DFT results

potassium fluoride KF5 [I41/amd, #141] / PET-MAD-S 1.6 (machine-learned potential) (remark: doubtful: it relaxed to a cell whose proportions differ from the given one's by over 8%) / atomic volume: 16 Å3/atom